First-principles data

| Compound | Symmetry | System | Theory | Remark | Result |
|---|---|---|---|---|---|
| MgZn7O8 | C2/m | Al substituting for Zn (site 1 of 4), 1 in 21 | DFT-PBEsol | doubtful | substitution energy -2.42 eV |
| α-copper(II) pyroarsenate | - | neutral vacant O site (site 3 of 4), supercell of 44 atoms | DFT (r2SCAN) | not the ground state | calculated gap between filled and empty levels 0.607 eV |
| Y$_{3}$Ru$_{2}$Au(110) surface | P4/mmm | 9.6 Å slab | DFT (r2SCAN) | - | surface energy 1.49 J/m² |
| GdNiAl | P$\bar{6}$2m | - | DFT-PBEsol | - | transverse speed of sound in a polycrystal 2.235 km/s; elastic Debye temperature 285.6 K |
| Sr$_{2}$IrPt$_{3}$Al$_{4}$ | C222 | - | DFT (LDA) | - | density of states within about 0.4 eV of the Fermi level 0.473 states/eV per atom |
| Ni3PdCu | Cmcm | - | DFT-PBEsol | - | density of states within about 0.4 eV of the Fermi level 1.389 states/eV per atom; spin polarisation near the Fermi level -53.86 %; shear modulus (Hill average) 82.23 GPa; Young's modulus (Hill average) 217.9 GPa; highest zone-centre vibration of the computed cell 275.9 cm⁻¹; largest spin moment on one atom 0.714 μB |
| YAlGe | I4/mmm | Ga incorporated on the Al sublattice, 1-in-10 replacement | r2SCAN+rVV10 | - | substitution energy 0.14 eV |
| InAl4As3Sb2 | Cm | (010) surface, 4.2 Å film | hybrid DFT (HSE06) | - | electron affinity 3.47 eV |
| monoclinic silver(I) carbonate | - | Zn incorporated on the C sublattice, 1-in-6 replacement | DFT (r2SCAN) | doubtful | substitution energy 3.06 eV |
| BaCo$_{6}$As$_{4}$ | I4/mmm | - | DFT-PBEsol | doubtful: it relaxed to a cell whose proportions differ from the given one's by over 8% | density of states within about 0.4 eV of the Fermi level 0.683 states/eV per atom |
| Ti6CoCu5 | Cmm2 | (010) surface, 6.5 Å film | DFT (LDA) | - | work function 4.39 eV |
| Cu2InAlTe4 | I-42m | (100) surface, 6.1 Å film | hybrid DFT (HSE06) | - | mean distance to the nearest neighbour 2.594 Å; distance between the film's outermost nuclei 5.787 Å; shortest distance between two atoms 2.502 Å |
| ordered CdS$_{0.2}$Te$_{0.6}$Se$_{0.2}$ | Pm | - | PET-OMat-S (machine-learned potential) | - | shear modulus (Hill average) 14.07 GPa; Young's modulus (Hill average) 37.62 GPa; highest zone-centre vibration of the computed cell 250.5 cm⁻¹; energy of mixing from Cd5STe4 and Cd5SSe4 in the Cm structure 6.182 meV/atom; Poisson's ratio (Hill average) 0.337; longitudinal speed of sound in a polycrystal 3.278 km/s |
| PdCo$_{3}$SiGe$_{3}$ | Cm | - | HSE12s | - | density of states within about 0.2 eV of the Fermi level 0.222 states/eV per atom |
| YScIr(001) surface | Pnma | 12.8 Å slab | DFT-PBEsol | - | work function 3.05 eV |
| Rb$_{4}$ZnCdPbSn | Cm | - | MACE-MPA-0 (machine-learned potential) | - | shear modulus (Hill average) 5.53 GPa; Young's modulus (Hill average) 14.07 GPa; highest zone-centre vibration of the computed cell 176.7 cm⁻¹; energy of mixing from Rb4Zn2PbSn and Rb4Cd2PbSn in the Amm2 structure 1.849 meV/atom; Poisson's ratio (Hill average) 0.273; longitudinal speed of sound in a polycrystal 2.065 km/s |
| ZrVS$_{4}$ | Pc | Bi incorporated on the S sublattice (site 3 of 4), 1-in-16 replacement | DFT-PBEsol | - | mean distance from the doped site to its 4 nearest neighbours 2.760 Å; change in volume per atom -1.059 % |
| Ba$_{4}$PdCuZn$_{2}$(11$\bar{2}$0) surface | P$\bar{6}$m2 | 11.2 Å slab | DFT (r2SCAN) | - | surface energy 0.51 J/m² |
| Cu$_{2}$ZrTe$_{3}$(001) surface | C2/m | 7.1 Å slab | DFT-PBEsol | - | surface energy 0.40 J/m² |
| KTlCl$_{4}$(101) surface | I4$_{1}$/a | 12.6 Å slab | WC | - | calculated band gap 2.19 eV |
| MnFe$_{2}$PdNi$_{2}$ | P4/mmm | - | DFT (r2SCAN) | - | net moment 1.95 μB per atom |
| ordered Cd$_{0.8}$Hg$_{0.2}$Te$_{0.1}$S$_{0.3}$Se$_{0.6}$ | Pm | - | hybrid DFT (HSE06) | - | calculated band gap 0.88 eV |
| AuSnSb$_{2}$ | Cmmm | - | DFT-PBEsol | - | bulk modulus 72 GPa |
| Cu$_{9}$ZnGa$_{2}$ | P4/mmm | neutral antisite Cu on the Ga sublattice, supercell of 48 atoms | DFT (r2SCAN) | - | density of states within about 0.4 eV of the Fermi level 0.283 states/eV per atom |
| SrIrIn$_{2}$(001) surface | Cmcm | 12.1 Å slab | DFT (r2SCAN) | - | mean distance to the nearest neighbour 2.819 Å; distance between the film's outermost nuclei 11.00 Å; shortest distance between two atoms 2.690 Å |
| Fr$_{2}$NbBr$_{6}$(110) surface | Fm$\bar{3}$m | 11.4 Å slab | hybrid DFT (HSE06) | - | work function 4.40 eV |
| ordered CoTeCl$_{0.5}$Br$_{0.5}$ | Pmm2 | ultrathin sheet, layer count 2 | r2SCAN+rVV10 | - | density of states within about 0.2 eV of the Fermi level 0.311 states/eV per atom; largest spin moment on one atom 0.352 μB |
| tetragonal WO3 | P4/ncc | (101) surface, 11.0 Å film | DFT (LDA) | doubtful: it includes the strain energy of another functional's geometry | surface energy 2.51 J/m² |
| Co7Cu | R-3m | Fe substituting for Co (site 4 of 4), 14.3% Fe | DFT-PBEsol | - | density of states within about 0.4 eV of the Fermi level 1.069 states/eV per atom; spin polarisation near the Fermi level -52.64 %; net spin moment of the cell 11.84 μB; largest spin moment on one atom 2.227 μB |
| WPt$_{2}$ | - | thin film exposing the (010) face, thickness of about 8 Å, with substitution of the outermost Pt by Ir | MS0 | - | density of states within about 0.2 eV of the Fermi level 1.129 states/eV per atom |
| ZrNiGe half-Heusler(110) surface | - | 8.2 Å slab | rVV10 | doubtful | work function 4.00 eV |
| CuFeSb | P4/nmm | - | DFT-PBEsol | - | bulk modulus 117 GPa |